Simulation summary

Q: What does r2SCAN+D3(BJ) give for ordered Ba₀.₅Ca₁.₅Ge [Pmc2₁]?
A: The enthalpy of formation is -0.73 eV per atom.

Task: estimate the r2SCAN result for a neutral H interstitial defect in RuPt₂ [I4/mmm] (27-atom cell).
Answer: D(E) averaged from about 0.4 eV below to about 0.4 eV above E_F 1.258 states/eV per atom